Calculated properties

| Formula | Space group | Method | Formation enthalpy [eV per atom] |
|---|---|---|---|
| YFe3Ge2 | C2/m | DFT (r2SCAN) | -0.38 |
| Li4Co3Fe(PO4)4 | Pm | r²SCAN+U | -2.30 |